Simulation summary

Calculations on a Mg atom (in C5H5Mg; bonded to 5 C, and to 2 O of the surface) of the adsorbed product of the step O-H* + MgCp2 → O-Mg(C5H5)* + CpH on α-cristobalite SiO2(101) slab with single (Q3) silanols at a coverage of 4.9 nm⁻² (0.61 nm⁻² coverage) with r2SCAN+rVV10 (remark: the product may have lower forms) yield a distance from Mg to its nearest bonded C neighbour of 2.32 Å, a Mg-C bond length (max) of 2.34 Å, a shortest Mg–O bond length to the surface of 1.90 Å, a Mg-O bond length to surface (max) of 2.09 Å and a height z (z = 0 at the top heavy atom of the adsorbate-free surface) of 0.9 Å.

Calculations on an O atom (bonded to 4 In; to 3 In without the defect; 2.20 Å from the defect) at an O vacancy holding one H (charge +1; as H on metal; the missing O was bonded to 4 In; nearest metals In at 2.2 Å, In at 2.3 Å, In at 2.5 Å, In at 2.7 Å and Zn at 2.9 Å) in amorphous indium-zinc oxide (5:1 In:Zn) with LAK on r2SCAN geometries (remark: such values missed their lab check; a learned potential made the glass; the sign means little, as η is near 1) yield a ¹⁷O quadrupolar coupling constant C_Q of 0.57 MHz.

With PBEsol ΔSCF on r2SCAN+rVV10 geometries, we obtain for a Br atom (bonded to Hf, and to Hf of the surface; one of 3 alike) of intact adsorbed HfBr4 on hydroxylated (-111) surface of monoclinic HfO2 with 2.3 terminal and 2.3 bridging OH groups per nm² (0.76 nm⁻² coverage) (remark: its lab check passed, but had no case like this; at best metastable, as a reacted form is lower; a bond of the surface opens) a Br 3d5/2 core ionization energy (relative to the vacuum level of the surface with no adsorbate, calibrated using one experimental peak) of 73.97 eV.

Calculations on CH3C(C)CC(CH3)CHO on Ru(10-11) with r2SCAN+rVV10//rev-vdW-DF2 (remark: the same calculation in rev-vdW-DF2 missed its lab check) yield a formation energy E_f with respect to gaseous CH4, H2O and H2 of 5.34 eV.

With ωB97M-V/SMD//B3LYP-D4, we obtain for the first transition state in the aqueous cleavage of the Ge-H bond of Ge(SiH3)2(OH)-H (a cluster model of SiGe) by OH⁻ (3 further explicit waters, etchant at 1 mol/L, associative path; at this point: Ge-O forms and H transfer) a Ge–H(leaving group) Wiberg bond index of 0.95, an IAO charge on the central Ge atom of 0.49 e, a charge of the departing H atom in the intrinsic atomic orbital basis of -0.09 e and a Wiberg bond index (WBI) for the incipient Ge–O bond of 0.12.

Calculations on a surface Mo atom (bonded to O and 10 Mo, and to O of the adsorbate; 1.1 Å below the adsorbate-free surface's top heavy atom; one of 2 alike) beside intact adsorbed Hf(OMe)4 on Mo(110) surface with a 1/2 ML (2×1) oxygen overlayer in threefold sites (0.89 nm⁻² coverage) with RPBE ΔSCF on r2SCAN+rVV10 geometries (remark: its lab check passed, but had no case like this) yield a Mo 3d5/2 core-level binding energy (CLBE, Fermi-level reference, aligned to one measured peak) of 228.11 eV and a binding energy offset of the molybdenum 3d5/2 photoemission peak from the substrate's own peak of 0.22 eV.

With r²SCAN, we obtain for Al diffusing interstitially in TaC [Fm-3m] a q_Bader(Al) at the transition state of 2.30 e, a local magnetic moment on Al in the transition state of 0.0 Bohr magnetons, a relaxation volume at the saddle point of 21.0 Å³, a d_min(Al-C) at the TS of 1.82 Å and a d_min(Al-Ta) at the TS of 2.18 Å.

Calculations on the first transition state in the aqueous cleavage of the Si-H bond of Si(SiH3)3-H (a cluster model of silicon) by water (helped by NH3) (3 further explicit waters, etchant at 1 mol/L, associative path; at this point: Si-O forms and H transfer) with B3LYP-D4/C-PCM yield a Si–H(leaving group) distance of 1.488 Å, an imaginary frequency magnitude of 99 cm⁻¹, a forming Si–O bond distance of 2.139 Å and an angle between the forming bond and the leaving-group bond of 81 degrees.

Calculations on aqueous-phase Si–N bond breaking by H3PO4 in silicon nitride modeled by the Si(NH2)2(OH)-NH2 cluster (with 3 extra explicit water molecules and 1 M etchant, via an associative route) with LC-ωPBE-D3(BJ)/SMD//B3LYP-D4 (remark: this method missed its lab check; the change with temperature is unreliable; ωB97M-V's Si-N barriers are far below those from measured etch rates) yield a log10 of the reaction rate per bond in 1/s from the Eyring equation at 80 °C with 1 M etchant of 5.8 and a log10 of the reaction rate per bond in 1/s from the Eyring equation at 160 °C with 1 M etchant of 7.3.

Calculations on an O atom (bonded to 1 Ga and 2 Zn; 3.82 Å from the defect) at an O vacancy (charge +2; the missing O was bonded to 2 In, 1 Ga and 1 Zn; nearest metals Zn at 1.9 Å, Ga at 2.0 Å, In at 2.3 Å, In at 3.1 Å and In at 3.6 Å) in amorphous InGaZnO4 of low density (5.24 g/cm³) with HSE06 on r2SCAN geometries (remark: such values missed their lab check; a learned potential made the glass; includes a lasting rearrangement of the glass) yield a ¹⁷O quadrupolar coupling constant C_Q of 4.23 MHz.

Calculations on the reaction O-H* + AlMe3 → O-AlMe2* + CH4 (first ligand exchange) on Si(100)-(2×1) fully terminated by H–Si–Si–OH dimers, all oriented the same way along the row (slab area 1.18 nm² per cell) with HSE06-D3(BJ)//r2SCAN+rVV10 with a CCSD(T) cluster correction (remark: r2SCAN+rVV10 missed its lab check on barriers) yield an energy barrier relative to the adsorbed reactants of 0.82 eV, an energy of the activated complex with the isolated reactants taken as zero of -0.50 eV and a reverse activation energy relative to the adsorbed products of 2.17 eV.

Calculations on SiCl2I* on mixed Ru/Si-terminated RuSi(110) (CsCl structure) with RPBE//rev-vdW-DF2 (remark: the same calculation in rev-vdW-DF2 missed its lab check) yield an E_form using HCl, SiH4, HI and H2 gases as references of -2.85 eV.

Calculations on BOC(CF3)(CHC(CF3)(O)) adsorbed on Rh(111) with r2SCAN+rVV10//rev-vdW-DF2 (remark: the same calculation in rev-vdW-DF2 missed its lab check; the slab's lower magnetic state isn't used) yield a ΔE_form against gas-phase BH3, H2O, CH4, HF and H2 of 6.29 eV.

Calculations on interstitial H in amorphous In-Ga-Zn oxide (In:Ga:Zn = 3:1:1) (168-atom sample no. 2) with DD-PBE0 + transition-state theory with r2SCAN prefactors (remark: a learned potential made the glass; the activation energy is too high, to judge by measurements; the highest saddle's energy is only estimated) yield an activation energy Ea for diffusion of the defect with charge +1 between 100 and 400 °C of 1.31 eV and a log₁₀(D₀ / cm² s⁻¹) for charge state +1, 100–400 °C of -1.0.

Calculations on the point defect Au_Hf in HfZrO4 [Pc] (polar orthorhombic phase, Hf and Zr in alternate (001) planes, charge -1, atom: Hf with 8 O at 2.03 to 2.48 Å, 4.8 Å from the defect) with r²SCAN yield a Hf Bader charge q (ground state) of 2.66 e and a shift in the QTAIM atomic charge of Hf from its value in the defect-free crystal of 0.00 e.

Calculations on dicarbonyl(cyclopentadienyl)cobalt adsorbed on bare W(110) slab (simulation cell cross-section 1.13 nm²) with transition-state theory on optB88-vdW//r2SCAN+rVV10 (remark: not checked against measurements; the adsorbed molecule has a nearly broken bond) yield an activation energy for molecular desorption from the Arrhenius equation at 250 °C of 4.28 eV, a log10 of the molecular desorption rate constant in s⁻¹ at 150 °C of -30.9, a log10 of the molecular desorption rate constant in s⁻¹ at 250 °C of -21.1, a log10 of the molecular desorption rate constant in s⁻¹ at 350 °C of -14.5 and a log10 of the molecular desorption rate constant in s⁻¹ at 450 °C of -9.8.